{"compound": "S solute atom in the [001]-tilt Σ5 (210) symmetric grain boundary of bcc Mo", "system": "0.89 nm² per solute atom", "method": "PBEsol", "remark": "only its sign in r2SCAN was checked against measurements", "Rice-Wang change in work of separation per solute atom, solute left in its as-cleaved position (negative if embrittling) [eV]": -1.52}
{"compound": "gold impurity at the CSL Σ5 (310)[001] symmetric tilt boundary in fcc copper", "system": "0.81 nm² per solute atom", "method": "PBEsol", "remark": "only its sign in r2SCAN was checked against measurements", "Δ(2γ_int) per solute atom in the Rice-Wang model, solute at its most stable site on either fracture surface (negative = embrittling) [eV]": 0.13}
{"compound": "Co substituting for Al at the Σ5 (310)[001] symmetric tilt grain boundary in CsCl-type NiAl", "system": "one solute atom per 0.78 nm²", "method": "r2SCAN", "remark": "not checked against measurements; the host has moments that may be an artifact", "Rice-Wang change in work of separation per solute atom, solute left in its as-cleaved position (negative if embrittling) [eV]": 0.45, "Δ(2γ_int), solute left at its as-cleaved site [J m-2]": 0.09, "free surface segregation energy E_seg (bulk NiAl substitutional reference, solute not moved from its as-cleaved site, exothermic negative) [eV]": 0.10}
{"compound": "fcc Ir Σ7 (321)[-111] symmetrical tilt boundary containing S", "system": "0.83 nm² per solute atom", "method": "r2SCAN", "remark": "only its sign was checked against measurements", "Rice-Wang change in work of separation per solute atom, solute left in its as-cleaved position (negative if embrittling) [eV]": -1.97, "Δ(2γ_int), solute left at its as-cleaved site [J m-2]": -0.38}
{"compound": "interstitial O at the coincidence interface of RuAl(110) with Ti(0001)", "system": "one solute atom per 1.26 nm², matched at 10:18 surface cells, rotated by 5.3°, Ti strained by -2.2% and -4.2%", "method": "PBEsol", "remark": "the same calculation in r2SCAN missed its lab check; an idealized interface, with no sites tried inside the Ti; a lower, rearranged form isn't counted; the conductor would break within itself first", "Rice-Wang change in cleavage work per impurity atom (negative when embrittling), impurity left on the RuAl side of the cleaved interface [eV]": 1.27}
{"compound": "C-doped Σ13 (31-40)[0001] symmetric tilt grain boundary in hcp Ru", "system": "0.83 nm² per solute atom", "method": "RPBE", "remark": "only its sign in r2SCAN was checked against measurements; the host has moments that may be an artifact", "Δ(2γ_int) per solute atom in the Rice-Wang model, solute at its most stable site on either fracture surface (negative = embrittling) [eV]": -0.43}
{"compound": "oxygen at the coincidence-lattice interface of ruthenium (0001) with the nitrogen-terminated (111) face of TiN", "system": "1 solute per 1.01 nm², 16:13 surface unit cell match, twist angle 13.9°, TiN strain 0.3% and 0.3%", "method": "RPBE", "remark": "the same calculation in r2SCAN missed its lab check; an idealized interface, with no sites tried inside the TiN", "change in ideal work of separation per segregant atom, Rice-Wang thermodynamic model, segregant on the Ru fracture surface (negative if embrittling) [eV]": -2.19}
{"compound": "silver impurity at the CSL Σ5 (310)[001] symmetric tilt boundary in fcc rhodium", "system": "0.91 nm² per solute atom", "method": "PBEsol", "remark": "only its sign in r2SCAN was checked against measurements", "Rice-Wang change in work of separation per solute atom, solute left in its as-cleaved position (negative if embrittling) [eV]": -0.47}
{"compound": "interstitial nitrogen at the Σ = 5 (310)[001] symmetrical tilt grain boundary in Al3Sc (L12 structure)", "system": "1.06 nm² per solute atom", "method": "r2SCAN", "remark": "not checked against measurements", "Δ(2γ_int) per solute atom in the Rice-Wang model, solute at its most stable site on either fracture surface (negative = embrittling) [eV]": -0.06, "change in work of separation per unit area (solute at its most stable site on either fracture surface) [J m-2]": -0.01, "E(solute at its most stable site on either fracture surface) − E(solute on an interstitial site in bulk Al3Sc) [eV]": -1.24}